First-principles data

* zinc-blende GeSi [No. 216], point defect Hᵢ: r2SCAN with HSE06 band edges (remark: such peaks were too low in GaN) emission maximum assuming radiative hole capture by a center of charge 0 0.70 eV
* alpha-Al2O3 [R-3c], Bi atom occupying an Al lattice site: r2SCAN with HSE06 band edges (remark: such peaks were too low in GaN) luminescence peak if a centre of charge +1 captures an electron radiatively 4.09 eV
* 2H-MoSe2 [P63/mmc], interstitial Ru: r2SCAN+rVV10 with HSE06 band edges (remark: a lower state may be missing; such peaks were too low in GaN) emission maximum assuming radiative hole capture by a center of charge -1 0.73 eV
* ScAl7N8 [Cm], La on Sc's site, an ordered alloy: r2SCAN with HSE06 band edges + a polaron self-interaction correction (remark: such peaks were too low in GaN) luminescence peak if a centre of charge +1 captures an electron radiatively 3.44 eV
* 2H-tungsten disulphide [No. 194], point defect Asᵢ: r2SCAN+rVV10 with HSE06 band edges (remark: a lower state may be missing; such peaks were too low in GaN) luminescence peak if a centre of charge +1 captures an electron radiatively 0.66 eV
* B-tantalum(V) oxide, point defect N_O, on the 8f site with 2 Ta neighbours at a mean 1.92 Å: r2SCAN with HSE06 band edges (remark: such peaks were too low in GaN; this method missed its lab check on levels) luminescence peak if a centre of charge 0 captures an electron radiatively 1.73 eV
* rhombohedral IGZO [No. 160], point defect B_O, on the 3a site with 3 Ga neighbours at a mean 1.91 Å: r2SCAN with HSE06 band edges (remark: an unsure finite-size correction; such peaks were too low in GaN) luminescence peak if a centre of charge +5 captures an electron radiatively 0.83 eV
* ferroelectric orthorhombic zirconium oxide, point defect Ge_Zr: r2SCAN with HSE06 band edges (remark: such peaks were too low in GaN) emission maximum assuming radiative hole capture by a center of charge -2 2.34 eV
* 2H-tungsten(IV) selenide [No. 194], point defect Au_W: r2SCAN+rVV10 with HSE06 band edges (remark: such peaks were too low in GaN) emission maximum assuming radiative hole capture by a center of charge -1 0.82 eV
* beta-Si3N4 [P63/m], Be on Si's site: r2SCAN with HSE06 band edges (remark: such peaks were too low in GaN) luminescence peak if a centre of charge -1 captures an electron radiatively 3.22 eV
* zinc-blende indium(III) phosphide [No. 216], point defect Feᵢ: r2SCAN+rVV10 with HSE06 band edges (remark: a lower state may be missing; such peaks were too low in GaN) luminescence peak if a centre of charge +2 captures an electron radiatively 0.70 eV
* rhombohedral LN [No. 161], point defect Ti_Li: r2SCAN with HSE06 band edges (remark: such peaks were too low in GaN; this method missed its lab check on levels) emission maximum assuming radiative hole capture by a center of charge +2 3.15 eV
* InAl7N8 [Cm], As on In's site, an ordered alloy: r2SCAN with HSE06 band edges (remark: such peaks were too low in GaN) emission maximum assuming radiative hole capture by a center of charge 0 1.76 eV
* 4H-SiC [P63mc], Hf on C's site, on the 2b site with 4 Si neighbours at a mean 1.88 Å: r2SCAN with HSE06 band edges (remark: such peaks were too low in GaN) emission maximum assuming radiative hole capture by a center of charge +1 1.70 eV
* α-beryllia, point defect Ta_Be: r2SCAN with HSE06 band edges (remark: an unsure finite-size correction; such peaks were too low in GaN) luminescence peak if a centre of charge +2 captures an electron radiatively 3.90 eV
* cubic In₄AsP₃ [No. 215], point defect Moᵢ, an ordered alloy: r2SCAN+rVV10 with HSE06 band edges (remark: a lower state may be missing; a charge may not be stable; such peaks were too low in GaN) emission maximum assuming radiative hole capture by a center of charge +1 0.60 eV
* rhombohedral aluminum trifluoride, point defect Tiᵢ: r2SCAN with HSE06 band edges (remark: a lower state may be missing; an unsure finite-size correction; such peaks were too low in GaN) luminescence peak if a centre of charge +3 captures an electron radiatively 5.33 eV
* sinoite (disilicon dinitride oxide), point defect B_O: r2SCAN with HSE06 band edges (remark: such peaks were too low in GaN) emission maximum assuming radiative hole capture by a center of charge -1 2.71 eV
* rhombohedral germanium monotelluride, point defect Fe_Ge: r2SCAN+rVV10 with HSE06 band edges (remark: such peaks were too low in GaN; this method missed its lab check on levels) emission maximum assuming radiative hole capture by a center of charge -1 0.44 eV
* polar orthorhombic hafnium dioxide [No. 29], point defect B_Hf: r2SCAN with HSE06 band edges + a polaron self-interaction correction (remark: a charge may not be stable; such peaks were too low in GaN; this method missed its lab check on levels) luminescence peak if a centre of charge 0 captures an electron radiatively 3.70 eV
* β-Ga2O3 [C2/m], interstitial Ni: r2SCAN with HSE06 band edges (remark: a lower state may be missing; such peaks were too low in GaN) emission maximum assuming radiative hole capture by a center of charge +1 0.92 eV
* anatase TiO2 [I41/amd], Mn on Ti's site: r2SCAN with HSE06 band edges (remark: such peaks were too low in GaN; this method missed its lab check on levels) emission maximum assuming radiative hole capture by a center of charge -1 1.93 eV
* h-boron nitride [No. 194], point defect Au_B: r2SCAN+rVV10 with HSE06 band edges (remark: such peaks were too low in GaN) emission maximum assuming radiative hole capture by a center of charge -1 2.65 eV
* wurtzite cadmium(II) sulfide, point defect Ruᵢ: r2SCAN+rVV10 with HSE06 band edges (remark: a lower state may be missing; such peaks were too low in GaN) emission maximum assuming radiative hole capture by a center of charge 0 1.36 eV
* HfZrO4 [Cmmm], Fe on Hf's site: r2SCAN with HSE06 band edges (remark: such peaks were too low in GaN; this method missed its lab check on levels) emission maximum assuming radiative hole capture by a center of charge -2 2.49 eV
* wurtzite GaN [P63mc], Ni on Ga's site: r2SCAN with HSE06 band edges (remark: such peaks were too low in GaN; this method missed its lab check on levels) emission maximum assuming radiative hole capture by a center of charge -1 1.72 eV
* rhombohedral YOF [R-3m], Sb on Y's site: r2SCAN with HSE06 band edges (remark: such peaks were too low in GaN) luminescence peak if a centre of charge +2 captures an electron radiatively 1.98 eV
* AlSb [F-43m], interstitial Ni: r2SCAN+rVV10 with HSE06 band edges (remark: a lower state may be missing; such peaks were too low in GaN) emission maximum assuming radiative hole capture by a center of charge -2 1.21 eV
* rutile stannic oxide, point defect Co_Sn: r2SCAN with HSE06 band edges (remark: such peaks were too low in GaN; this method missed its lab check on levels) luminescence peak if a centre of charge +1 captures an electron radiatively 1.53 eV
* cuprite (dicopper oxide), point defect Bi_Cu: r2SCAN with HSE06 band edges (remark: such peaks were too low in GaN) emission maximum assuming radiative hole capture by a center of charge 0 1.01 eV
* YAG (yttrium aluminum garnet) [No. 230], point defect Mg_Al, on the 16a site with 6 O neighbours at a mean 1.92 Å: r2SCAN with HSE06 band edges + a polaron self-interaction correction (remark: a charge may not be stable; such peaks were too low in GaN; this method missed its lab check on levels) luminescence peak if a centre of charge 0 captures an electron radiatively 3.93 eV
* zircon-type hafnium orthosilicate, point defect Cl_O: r2SCAN with HSE06 band edges (remark: such peaks were too low in GaN; this method missed its lab check on levels) emission maximum assuming radiative hole capture by a center of charge -1 3.12 eV